First-principles data

1. Zn2BaAs2 in P-3m1, #164: DFT (r2SCAN) arsenic 4p occupation number per atom 4.8, arsenic 4p band centre (filled states only, valence band top at zero) -2.46 eV
2. molybdenum pentafluoride in C2/c, #15: r2SCAN+U+rVV10 molybdenum 4d occupation number per atom 3.1, molybdenum 4d band centre (filled states only, valence band top at zero) -5.18 eV, fluorine 2p occupation number per atom 5.4, fluorine 2p band centre (filled states only, valence band top at zero) -4.21 eV
3. PdNiZnO4 in Imma, #74: r2SCAN+U zinc 3d occupation number per atom 9.9, zinc 3d band centre (filled states only, valence band top at zero) -5.74 eV, nickel 3d occupation number per atom 8.2, nickel 3d band centre (filled states only, valence band top at zero) -2.96 eV, palladium 4d occupation number per atom 7.9, palladium 4d band centre (filled states only, valence band top at zero) -4.72 eV
4. Pd3Zn10 in Cm: DFT (r2SCAN) palladium 4d occupation number per atom 9.6, centroid of the occupied Pd 4d PDOS (E_F = 0) -3.44 eV, zinc 3d occupation number per atom 10, centroid of the occupied Zn 3d PDOS (E_F = 0) -7.55 eV
5. TiCoMg30O32 in P4/mmm, #123: r2SCAN+U cobalt 3d occupation number per atom 7.9, cobalt 3d band centre (filled states only, valence band top at zero) -0.81 eV, titanium 3d occupation number per atom 2.2, titanium 3d band centre (filled states only, valence band top at zero) -3.93 eV, oxygen 2p occupation number per atom 5.5, oxygen 2p band centre (filled states only, valence band top at zero) -5.11 eV
6. YPTe in Pnma, #62: DFT (r2SCAN) tellurium 5p occupation number per atom 4.5, tellurium 5p band centre (filled states only, valence band top at zero) -2.34 eV
7. FeN2H4PO4 in Pccn, #56: DFT (r2SCAN) nitrogen 2p occupation number per atom 3.8, nitrogen 2p band centre (filled states only, valence band top at zero) -5.89 eV, hydrogen 1s occupation number per atom 0.4, hydrogen 1s band centre (filled states only, valence band top at zero) -7.05 eV
8. ZrSc in Pmmn, #59: DFT (r2SCAN) scandium 3d occupation number per atom 1.8, centroid of the occupied Sc 3d PDOS (E_F = 0) -0.93 eV, zirconium 4d occupation number per atom 3.2, centroid of the occupied Zr 4d PDOS (E_F = 0) -1.16 eV
9. RbBa2Ni2F9 in R3m: r2SCAN+U fluorine 2p occupation number per atom 5.8, fluorine 2p band centre (filled states only, valence band top at zero) -2.36 eV
10. CuRh5La8 in I-4, #82: DFT (r2SCAN) copper 3d occupation number per atom 9.7, centroid of the occupied Cu 3d PDOS (E_F = 0) -3.41 eV
11. C15 ScAl2 in Fd-3m: DFT (r2SCAN) scandium 3d occupation number per atom 1.9, centroid of the occupied Sc 3d PDOS (E_F = 0) -1.42 eV, aluminum 3p occupation number per atom 2.4, centroid of the occupied Al 3p PDOS (E_F = 0) -3.41 eV
12. indium(III) chloride in C2/m, #12: r2SCAN+rVV10 indium 5s occupation number per atom 0.8, indium 5s band centre (filled states only, valence band top at zero) -5.63 eV, indium 5p occupation number per atom 1.4, chlorine 3p occupation number per atom 5.4, chlorine 3p band centre (filled states only, valence band top at zero) -1.27 eV
13. Ga4CuBa4 in P42/nmc, #137: DFT (r2SCAN) barium 5p occupation number per atom 5.9, centroid of the occupied Ba 5p PDOS (E_F = 0) -14.27 eV, copper 3d occupation number per atom 9.8, centroid of the occupied Cu 3d PDOS (E_F = 0) -3.39 eV, gallium 4s occupation number per atom 1.4, centroid of the occupied Ga 4s PDOS (E_F = 0) -5.70 eV
14. Mg4SiTe6 in Cc, #9: r2SCAN+rVV10 silicon 3p occupation number per atom 2.5, tellurium 5s occupation number per atom 1.8, tellurium 5s band centre (filled states only, valence band top at zero) -10.60 eV, tellurium 5p occupation number per atom 5.0, tellurium 5p band centre (filled states only, valence band top at zero) -2.03 eV
15. CrHfVO6 in P42nm: r2SCAN+U chromium 3d occupation number per atom 4.0, chromium 3d band centre (filled states only, valence band top at zero) -2.43 eV, hafnium 5d occupation number per atom 1.6, hafnium 5d band centre (filled states only, valence band top at zero) -4.27 eV, vanadium 3d occupation number per atom 2.8, vanadium 3d band centre (filled states only, valence band top at zero) -4.51 eV
16. In3FeSc4 in P4/mmm, #123: DFT (r2SCAN) indium 5p occupation number per atom 2.5, centroid of the occupied In 5p PDOS (E_F = 0) -2.54 eV
17. La2LuSi2 in P4/mbm: DFT (r2SCAN) lutetium 4f occupation number per atom 14, centroid of the occupied Lu 4f PDOS (E_F = 0) -5.55 eV, silicon 3p occupation number per atom 3.0, centroid of the occupied Si 3p PDOS (E_F = 0) -2.24 eV
18. IrZr3C in Cmcm, #63: DFT (r2SCAN) zirconium 4d occupation number per atom 2.9, centroid of the occupied Zr 4d PDOS (E_F = 0) -2.30 eV, iridium 5d occupation number per atom 7.9, centroid of the occupied Ir 5d PDOS (E_F = 0) -3.04 eV, carbon 2p occupation number per atom 3.3, centroid of the occupied C 2p PDOS (E_F = 0) -2.88 eV
19. GaCo6Mn5 in Cmmm, #65: DFT (r2SCAN) gallium 4p occupation number per atom 2.8, centroid of the occupied Ga 4p PDOS (E_F = 0) -3.68 eV
20. Zn4Y3Ge4 in Immm, #71: DFT (r2SCAN) yttrium 4d occupation number per atom 2.4, centroid of the occupied Y 4d PDOS (E_F = 0) -2.52 eV, zinc 3d occupation number per atom 9.9, centroid of the occupied Zn 3d PDOS (E_F = 0) -8.14 eV, germanium 4s occupation number per atom 1.4, centroid of the occupied Ge 4s PDOS (E_F = 0) -9.60 eV
21. La2Ni in C2/m: DFT (r2SCAN) lanthanum 5d occupation number per atom 2.3, centroid of the occupied La 5d PDOS (E_F = 0) -1.48 eV, lanthanum 4f occupation number per atom 0.2, centroid of the occupied La 4f PDOS (E_F = 0) -1.31 eV, nickel 3d occupation number per atom 8.8, centroid of the occupied Ni 3d PDOS (E_F = 0) -1.98 eV
22. Bi2AuSr4 in R-3m, #166: r2SCAN+rVV10 gold 5d occupation number per atom 9.9, centroid of the occupied Au 5d PDOS (E_F = 0) -4.88 eV, bismuth 6s occupation number per atom 1.8, centroid of the occupied Bi 6s PDOS (E_F = 0) -11.20 eV, bismuth 6p occupation number per atom 4.8, centroid of the occupied Bi 6p PDOS (E_F = 0) -2.55 eV
23. YLiRbI5 in C2/c, #15: r2SCAN+rVV10 rubidium 4p occupation number per atom 6.0, rubidium 4p band centre (filled states only, valence band top at zero) -9.74 eV, yttrium 4d occupation number per atom 1.7, iodine 5p occupation number per atom 5.5, iodine 5p band centre (filled states only, valence band top at zero) -1.12 eV
24. Zn4Ir4La3 in Immm, #71: DFT (r2SCAN) lanthanum 5d occupation number per atom 2.4, centroid of the occupied La 5d PDOS (E_F = 0) -2.92 eV, lanthanum 4f occupation number per atom 0.2, centroid of the occupied La 4f PDOS (E_F = 0) -1.89 eV, iridium 5d occupation number per atom 8.3, centroid of the occupied Ir 5d PDOS (E_F = 0) -2.27 eV